Crystal, Symmetry, System, Method, Remark, Formation enthalpy [eV/atom]
monoclinic Al4GaB3P8, Cm, -, r2SCAN+D4, doubtful: it includes the strain energy of another functional's geometry, -0.37
trigonal Al2Ca2S5, P-3m1, -, r2SCAN+D3(BJ), -, -1.79
tetragonal Sn2HgMgP4, I-4, -, PET-OMAD-S (machine-learned potential), -, -0.14
In3Al4AsBi6, R3m, -, GAM, -, 0.39
ScAgLi2, Fm-3m, -, PBEsol, -, 0.04
Nb2W2CN2, C2, C2 order, LDA, doubtful: it includes the strain energy of another functional's geometry, -0.83
tetragonal Cu2Fe4Ti5Sc, I4/mmm, -, PBEsol, -, -0.28
LaRuGeSi, P21/m, -, MACE-MPA-0 (machine-learned potential), -, -0.84
TaZnAl2, P4/mmm, -, SevenNet-l3i5 (machine-learned potential), -, -0.25
In4SnTe4, Pa-3, -, PET-MAD-S 1.6 (machine-learned potential), -, -0.40
cubic Ni7Rh, Fm-3m, -, HSE06, -, -0.14
Nb2Fe2In, P4/mbm, -, AM05, doubtful: it includes the strain energy of another functional's geometry, -0.02
trigonal CuAgF6, P312, -, PBEsol, -, -1.17
NaTaF6, P42/mcm, -, PBEsol, -, -3.21
orthorhombic In2NiIr2Nb3Mg, Amm2, -, mBEEF, doubtful: it includes the strain energy of another functional's geometry, -0.28
hexagonal Sn3Ti5, P63/mcm, -, r²SCAN, -, -0.40
Ni2Cu4Al, C2/m, -, LDA, doubtful: it includes the strain energy of another functional's geometry, -0.14
ZnHg3TeSe3, Cm, -, rMS-RPBEl, doubtful: it includes the strain energy of another functional's geometry, -0.24
tetragonal Zn4SnSeTe4, I4/mmm, -, PET-MAD-S 1.6 (machine-learned potential), -, -0.29
trigonal CdLiLaAs2, P3m1, -, rSCAN, doubtful: it includes the strain energy of another functional's geometry, -1.08
tetragonal Hg2SeTe, I-42m, -, r²SCAN, -, -0.21
CdZn4SeTe4, Cm, -, optB88-vdW, doubtful: it includes the strain energy of another functional's geometry, -0.54
tetragonal LuSbO4, I41/amd, -, PBEsol, -, -2.26
tetragonal WMoBa2O8, I-4, -, TPSS, doubtful: it includes the strain energy of another functional's geometry, -2.56
W2AlC, P63/mmc, -, PBEsol, -, -0.03
MgGa2S4, R3m, -, optB88-vdW, -, -1.02
cubic AlIrTiMg, F-43m, -, vdW-DF-cx, -, -0.63
Ti2CoCu, I4/mmm, -, PBEsol, -, -0.13
tetragonal PtCo4Ti5, P4/mmm, -, PBEsol, -, -0.50
orthorhombic Ru4OsCrNb6, Immm, -, PBEsol, -, -0.17
TaRh2, Immm, -, BEEF-vdW, -, -0.42
monoclinic In5P3As2, C2, -, r²SCAN, -, -0.38